First-principles data

| Formula | Symmetry | Theory | Result |
|---|---|---|---|
| Cl2 Cs4 O1 | C2/m, #12 | r2SCAN+rVV10 | density-of-states mass of conduction electrons 0.44 m0; CB effective density of states at 300 K 7.3e+18 per cm³; energy separation to the next conduction band 0.62 eV; effective mass (holes) 4.7 m0; hole density-of-states effective mass 10 m0; effective valence band density of states (300 K) 8.4e+20 per cm³ |
| Ba4 Hf3 Np1 O12 | Im-3m, #229 | DFT-r2SCAN | magnetization M 0.00 μB per atom |
| Al1 Bi2 Cs2 K1 | Ibam, #72 | r2SCAN+rVV10 shifted to the HSE06 gap | refractive index at 589 nm for light polarized along a 3.49; refractive index n along [010] at λ = 589 nm 3.14; c-axis refractive index at 589 nm 3.63 |
| In4 Pd2 Sc1 | P4/mmm, #123 | DFT-r2SCAN | G 40.5 GPa; Young's modulus 106 GPa; Poisson's ratio 0.31; density 8.33 g/cm³; bulk modulus (K) 94.0 GPa; universal anisotropy index (5G_V/G_R + K_V/K_R − 6) 1.3 |